{"compound": "BaTeSe2 (001)", "space_group": "C2/c", "system": "14.4 Å film", "method": "HSE06 hybrid DFT", "calculated minimum direct energy gap [eV]": 1.256}